First-principles data

Crystal & Space group & System & Functional & Remark & V$_{rel}$ (q = +3, E$_F$ = VBM) [Å^3] & Defect relaxation volume in charge state +3 at E$_F$ = E$_{CBM}$ [Å^3] \\
\hline
InGaZnO4 & P2/m & Re on Ga's site, with its cations ordered, in its lowest form at each charge & DFT-HSE06 & not checked against measurements & 16.3 & 27.4 \\